DFT results

With r²SCAN, we obtain for SrRuO$_3$ [Cmcm, No. 63] a density of states within about 0.4 eV of the Fermi level of 0.638 states/eV per atom.
With optB88-vdW, we obtain for HfTaSi$_2$ [P4/mmm, No. 123] a density of states within about 0.4 eV of the Fermi level of 0.496 states/eV per atom.
With PW91, we obtain for Ti3VWSi3 [P6322] (remark: doubtful: the average over energy may be far from the value at the Fermi level itself, and can even change the other way) a density of states within about 0.4 eV of the Fermi level of 0.702 states/eV per atom.
With DFT-LDA, we obtain for a Sn-for-Al substitution (SnAl) in NiAl$_2$ [P$\bar{3}$m1, No. 164] (1 in 18) a density of states within about 0.4 eV of the Fermi level of 0.421 states/eV per atom.